DFT-HSE06 gives ordered NbTe<sub>1.5</sub>S<sub>0.5</sub> (space group P3m1, No. 156) a highest Nb on-site moment magnitude within atom-centered spheres of 0.66 μ_B.